Computed values

With r2SCAN meta-GGA, we obtain for calcium yttrium antimonide (Ca<sub>3</sub>Y<sub>2</sub>Sb<sub>4</sub>) [I4/mmm] an E<sub>f</sub> of -1.09 eV per atom.